First-principles data

| Crystal | Symmetry | System | Theory | Largest persistent d-electron local moment in the paramagnet [Bohr magnetons] | Maximum instantaneous local moment of a d shell [Bohr magnetons] |
|---|---|---|---|---|---|
| CoAl$_{11}$ | P$\bar{3}$m1 | Ga$_\text{Co}$, 1 out of 4 | PBEsol+DMFT | 0.315 | 1.405 |
| Ca$_{4}$FeO$_{5}$ | I4/m | (001)-oriented surface, d$_{slab}$ = 9.4 Å | PBEsol+DMFT | 3.880 | 3.896 |